amorphous SiO2 surface carrying 4.1 × 10¹⁴ OH/cm², band of the Si-O stretch of OH bonded to Si (mixed with the bend of OH bonded to Si; motion of the slab's own bonds; the 2nd highest in wavenumber of 3 such; one mode per cell) at the reacting site after the step O-H* + SiMe3Cl → O-SiMe3* + HCl, computational cell 1.5 nm² in area
functional: r2SCAN+rVV10
remark: one small patch, and a learned potential made the glass; the product may have lower forms
average interatomic distance in the bonds that stretch: 1.595 Å
Cartesian harmonic force constant k coupling the two atoms along their bond: 31.9 eV/Å²
relative contribution of the named vibration to the band: 50 %